HfRh4Al3 (R-3m) by DFT (r2SCAN) → worst-axis resistivity scaling figure of merit ρ0 × λ 23.8 ×10⁻¹⁶ Ω m²
Ni5InAs (P4/mmm) by DFT (r2SCAN) → worst-axis resistivity scaling figure of merit ρ0 × λ 36.1 ×10⁻¹⁶ Ω m²
W2Rh9Zn (P4/mmm) by DFT (r2SCAN) → worst-axis resistivity scaling figure of merit ρ0 × λ 15.9 ×10⁻¹⁶ Ω m²
W2CoRh5 (Amm2) by DFT (r2SCAN) → worst-axis resistivity scaling figure of merit ρ0 × λ 20.7 ×10⁻¹⁶ Ω m², charge-current spin polarization Pj -32 %
Y3Pt2 (P4/mbm) by DFT (r2SCAN) → worst-axis resistivity scaling figure of merit ρ0 × λ 42.8 ×10⁻¹⁶ Ω m²
TiTeS (P3m1) by r²SCAN+rVV10 → worst-axis resistivity scaling figure of merit ρ0 × λ 248 ×10⁻¹⁶ Ω m²
CaNi2In2 (C2/m) by DFT (r2SCAN) → worst-axis resistivity scaling figure of merit ρ0 × λ 26.6 ×10⁻¹⁶ Ω m²
Mg12In3Al (P4/mmm) by DFT (r2SCAN) → worst-axis resistivity scaling figure of merit ρ0 × λ 11.0 ×10⁻¹⁶ Ω m²
Sc2MgRh2 (Immm) by DFT (r2SCAN) → worst-axis resistivity scaling figure of merit ρ0 × λ 17.3 ×10⁻¹⁶ Ω m²
Sc2MgRu (P4/mmm) by DFT (r2SCAN) → worst-axis resistivity scaling figure of merit ρ0 × λ 28.5 ×10⁻¹⁶ Ω m²
RhSn4 (I4_1/acd) by DFT (r2SCAN) → worst-axis resistivity scaling figure of merit ρ0 × λ 28.1 ×10⁻¹⁶ Ω m²
TlV2Cl8 (C2/m) by r²SCAN+U+rVV10 → worst-axis resistivity scaling figure of merit ρ0 × λ 709 ×10⁻¹⁶ Ω m², charge-current spin polarization Pj 100 %
Sc3Zr2Ag3 (Immm) by DFT (r2SCAN) → worst-axis resistivity scaling figure of merit ρ0 × λ 17.5 ×10⁻¹⁶ Ω m²
La4Ni2Sn5 (C2/m) by DFT (r2SCAN) → worst-axis resistivity scaling figure of merit ρ0 × λ 66.1 ×10⁻¹⁶ Ω m²
Sc6PSe2S3 (C2/m) by DFT (r2SCAN) → worst-axis resistivity scaling figure of merit ρ0 × λ 30.1 ×10⁻¹⁶ Ω m²
Rh18Zn11B8 (P4/mbm) by DFT (r2SCAN) → worst-axis resistivity scaling figure of merit ρ0 × λ 62.2 ×10⁻¹⁶ Ω m²
CaRuCu (Imma) by DFT (r2SCAN) → worst-axis resistivity scaling figure of merit ρ0 × λ 32.3 ×10⁻¹⁶ Ω m²
VMn6Al5 (Immm) by DFT (r2SCAN) → worst-axis resistivity scaling figure of merit ρ0 × λ 18.3 ×10⁻¹⁶ Ω m², charge-current spin polarization Pj 57 %
Rb2SnBi (Pbcm) by r²SCAN+rVV10 → worst-axis resistivity scaling figure of merit ρ0 × λ 522 ×10⁻¹⁶ Ω m²
Ti6GaAs2 (P-62m) by DFT (r2SCAN) → worst-axis resistivity scaling figure of merit ρ0 × λ 59.2 ×10⁻¹⁶ Ω m²
FeNiSi (Pnma) by DFT (r2SCAN) → worst-axis resistivity scaling figure of merit ρ0 × λ 43.3 ×10⁻¹⁶ Ω m²
BaAgInBi2 (I-4m2) by r²SCAN+rVV10 → worst-axis resistivity scaling figure of merit ρ0 × λ 200 ×10⁻¹⁶ Ω m²
LaMgGe2 (Pnma) by DFT (r2SCAN) → worst-axis resistivity scaling figure of merit ρ0 × λ 53.0 ×10⁻¹⁶ Ω m²
CaMg4Zn2 (Cmmm) by DFT (r2SCAN) → worst-axis resistivity scaling figure of merit ρ0 × λ 12.7 ×10⁻¹⁶ Ω m²